Calculated properties

Task: estimate the r2SCAN+rVV10 result for Hf$_{2}$GeO$_{5}$ (P2$_{1}$/c, no. 14) (non-spin-polarized).
Answer: enthalpy of formation -3.19 eV/atom